DFT results

## GaInO3 (R32)
DFT (PBEsol) results
low-frequency dielectric constant: 15

## Mg3SeTe2 (Imm2), +1.5% uniaxial strain along [100]
DFT (PBEsol) results
low-frequency dielectric constant: 8